Calculated properties

chalcopyrite In0.5Ga0.5P [I-42d, #122], at 600 K
functional: DFT-r2SCAN
cubic anharmonic force as a percentage of the harmonic force at classical thermal displacements: 23
4ph percentage of the scattering rate of heat-carrying modes: 28
100 × κ_C/(κ_P + κ_C): 1

SrO3 [Aea2]
functional: DFT-r2SCAN
maximum polar-mode LO frequency ω_LO: 917 cm^-1

IrF3 [R-3c, #167], positive charge carriers (holes)
functional: r²SCAN+SOC
remark: The undoped crystal's own electrons and holes change the coefficient by 10 μV/K or more up to 10¹⁸ per cm³ at 900 K, and the second set's often at heavier doping and lower temperature too. Those values hang on the gap, and on giving electrons and holes the same relaxation time. r2SCAN usually makes a gap too narrow. HSE06 gives these bands a gap of 3.11 eV
thermoelectric power at 300 K and a carrier density of 1e+18 cm⁻³: 667 μV K⁻¹
thermoelectric power at 300 K and a carrier density of 1e+19 cm⁻³: 469 μV K⁻¹
thermoelectric power at 300 K and a carrier density of 1e+20 cm⁻³: 278 μV K⁻¹
thermoelectric power at 300 K and a carrier density of 1e+21 cm⁻³: 132 μV K⁻¹

TiAt2 [P-3m1, #164]
functional: r²SCAN+rVV10
largest phonon frequency in the Brillouin zone: 206 cm^-1
highest Γ-point LO phonon wavenumber: 206 cm^-1
mean vibrational frequency: 97 cm^-1
Debye temperature θ_D from the average phonon frequency: 186 K
widest phononic band gap: 73 cm^-1
ZPE: 18.0 meV per atom

MnHfSb2O8 [Cmmm, #65], at 600 K
functional: r²SCAN+U
phonon thermal conductivity along the a axis: 10 W/m·K
κ_ph ∥ b: 6.7 W/m·K
lattice part of the thermal conductivity along c: 10 W/m·K

ScNiAl2 [Cmcm]
functional: DFT-r2SCAN
1D u_rms(Sc) at 298 K: 0.078 Å
1D u_rms(Ni) at 298 K: 0.072 Å
1D u_rms(Al) at 298 K: 0.076 Å

Mg2TiGeN4 [Pmn21, #31], electron transport
functional: r²SCAN+SOC
thermoelectric power at 900 K and a carrier density of 1e+18 cm⁻³: -702 μV K⁻¹
thermoelectric power at 900 K and a carrier density of 1e+19 cm⁻³: -504 μV K⁻¹
thermoelectric power at 900 K and a carrier density of 1e+20 cm⁻³: -309 μV K⁻¹
thermoelectric power at 900 K and a carrier density of 1e+21 cm⁻³: -142 μV K⁻¹

SrGaSbO [P63mc, #186]
functional: r²SCAN+SOC
intrinsic carrier concentration at 600 K: 5e+14 cm⁻³
intrinsic carrier concentration at 900 K: 4.9e+16 cm⁻³

Sr5CaS6 [C2/m]
functional: r²SCAN+rVV10
closest Ca–S contact distance: 2.92 Å
closest Sr–S contact distance: 2.98 Å

TlAgSe [Pnma], electrons
functional: HSE06+SOC
thermoelectric power at 600 K and a carrier density of 1e+18 cm⁻³: -525 μV K⁻¹
thermoelectric power at 600 K and a carrier density of 1e+19 cm⁻³: -332 μV K⁻¹
thermoelectric power at 600 K and a carrier density of 1e+20 cm⁻³: -164 μV K⁻¹
thermoelectric power at 600 K and a carrier density of 1e+21 cm⁻³: -73 μV K⁻¹

Mg2NiTa2O8 [C2/c, #15]
functional: r²SCAN+U
largest phonon frequency in the Brillouin zone: 867 cm^-1
mean vibrational frequency: 385 cm^-1
Debye temperature θ_D from the average phonon frequency: 739 K
widest phononic band gap: 0 cm^-1
ZPE: 71.7 meV per atom
specific heat at constant volume at 298 K: 0.402 J/g·K

SrSi(AsO4)2 [C2/m, #12], positive charge carriers (holes)
functional: HSE06+SOC
thermoelectric power at 900 K and a carrier density of 1e+18 cm⁻³: 781 μV K⁻¹
thermoelectric power at 900 K and a carrier density of 1e+19 cm⁻³: 582 μV K⁻¹
thermoelectric power at 900 K and a carrier density of 1e+20 cm⁻³: 384 μV K⁻¹
thermoelectric power at 900 K and a carrier density of 1e+21 cm⁻³: 188 μV K⁻¹